DFT results

formula & space group & theory & result \\
\hline
Al2Pt9Fe & P4/mmm, #123 & DFT-r2SCAN & Vzz at the Fe nucleus -0.89 ×10²¹ V/m²; Fe quadrupolar asymmetry parameter ηQ 0.24; Vzz at the Al nucleus -0.03 ×10²¹ V/m² \\
Ga3Zr4Hf2C3 & C2/c, #15 & DFT-r2SCAN & Vzz at the Hf nucleus 6.58 ×10²¹ V/m²; Hf quadrupolar asymmetry parameter ηQ 0.06; size of the Hf NMR quadrupolar coupling CQ 536 MHz; Hf NQR frequency ν_NQR (highest line) 115 MHz \\
CaCo2Si4O12 & C2 & r2SCAN+U & Vzz at the Ca nucleus 4.51 ×10²¹ V/m²; Ca quadrupolar asymmetry parameter ηQ 0.19; size of the Ca NMR quadrupolar coupling CQ 4.45 MHz; Ca NQR frequency ν_NQR (highest line) 0.950 MHz \\
MoHfRb2N4 & I-4, #82 & DFT-r2SCAN & Vzz at the Hf nucleus 7.56 ×10²¹ V/m²; Hf quadrupolar asymmetry parameter ηQ 0.00; size of the Hf NMR quadrupolar coupling CQ 616 MHz; Hf NQR frequency ν_NQR (highest line) 132 MHz; Vzz at the Mo nucleus 1.87 ×10²¹ V/m²; Mo quadrupolar asymmetry parameter ηQ 0.00 \\
VCs4Cl6 & P4/mnc, #128 & r2SCAN+U+rVV10 & Vzz at the Cs nucleus -12.5 ×10²¹ V/m²; Cs quadrupolar asymmetry parameter ηQ 0.25; size of the Cs NMR quadrupolar coupling CQ 1.03 MHz; Cs NQR frequency ν_NQR (highest line) 0.220 MHz; Vzz at the V nucleus -2.10 ×10²¹ V/m²; V quadrupolar asymmetry parameter ηQ 0.00 \\
Na2CaNpF8 & I-4m2 & r2SCAN+U & Vzz at the Ca nucleus -0.34 ×10²¹ V/m²; Ca quadrupolar asymmetry parameter ηQ 0.00; size of the Ca NMR quadrupolar coupling CQ 0.340 MHz; Ca NQR frequency ν_NQR (highest line) 0.073 MHz; Vzz at the F nucleus 3.69 ×10²¹ V/m²; F quadrupolar asymmetry parameter ηQ 0.22 \\
RuBaSi & Cmcm, #63 & r2SCAN+rVV10 & Vzz at the Ba nucleus -3.02 ×10²¹ V/m²; Ba quadrupolar asymmetry parameter ηQ 0.44; size of the Ba NMR quadrupolar coupling CQ 17.3 MHz; Ba NQR frequency ν_NQR (highest line) 8.90 MHz; Vzz at the Ru nucleus 9.95 ×10²¹ V/m²; Ru quadrupolar asymmetry parameter ηQ 0.06 \\
Sn4InRh3Ba2 & P-4m2, #115 & DFT-r2SCAN & Vzz at the Ba nucleus 4.32 ×10²¹ V/m²; Ba quadrupolar asymmetry parameter ηQ 0.76; size of the Ba NMR quadrupolar coupling CQ 24.6 MHz; Ba NQR frequency ν_NQR (highest line) 13.4 MHz; Vzz at the In nucleus -6.08 ×10²¹ V/m²; In quadrupolar asymmetry parameter ηQ 0.00 \\